{"compound": "surface reaction CH3C(CH)O_ads → CH3CO_ads + CH_ads over Ru(0001)", "method": "optB88-vdW//rev-vdW-DF2", "remark": "not checked against measurements", "reaction energy relative to isolated adsorbed species, without coadsorbate interactions [eV]": -0.22}
{"compound": "ZnCl* + H* → Zn* + HCl* on the Mo(110) surface", "method": "optB88-vdW//rev-vdW-DF2", "remark": "this method puts whole depositions too far uphill", "reaction energy relative to isolated adsorbed species, without coadsorbate interactions [eV]": 1.87}
{"compound": "α-cristobalite SiO2(101) with 4.9 single silanols per nm²", "system": "reaction O-Zr(C5H5)(NMe2)2* + H → O-Zr(C5H5)(NMe2)(NMeCH2)* + H2 (hydrogen abstraction by a radical; following O-H* + ZrCp(NMe2)3 → O-Zr(C5H5)(NMe2)2* + HNMe2; the grafted Zr is bonded to one O of the surface), 1.63 nm² cell", "method": "rev-vdW-DF2//r²SCAN+rVV10", "remark": "not checked against measurements", "ΔE from infinitely separated reactants to infinitely separated products [eV]": -0.85, "energy change on going from infinitely separated reactants to surface-bound products, before any desorb [eV]": -0.90, "energy required to desorb the gaseous product [eV]": 0.05}